DFT results

pristine CoSi2(111) terminated by a complete Si–Co–Si triple layer, surface Co atom (bonded to 7 Si, and to Si of the adsorbate; 0.4 Å below the adsorbate-free surface's top heavy atom) beside reacted SiH3(NiPr2) (split into C6H16NSi (on Co and Si) and H (on Co and Si)), adsorption density 0.91 nm⁻² / r2SCAN ΔSCF on r2SCAN+rVV10 geometries (remark: its lab check passed, but had no case like this; its calibration, in a metal, may not carry over; other products may be lower) / Co 2p3/2 binding energy (referenced to the Fermi level, calibrated to one measured line): 778.68 eV
bare Co(0001), surface Co atom (bonded to 9 Co, and to N of the adsorbate; level with the adsorbate-free surface's top heavy atom; one of 2 alike) beside reacted NF3 (split into N (on Co) and 3 × F (on Co)), coverage 1.19 per nm² / r2SCAN ΔSCF on r2SCAN+rVV10 geometries (remark: its lab check passed, but had no case like this; its calibration, in a metal, may not carry over; other products may be lower; about the mean of a spin-split line) / Co 2p3/2 binding energy (referenced to the Fermi level, calibrated to one measured line): 778.60 eV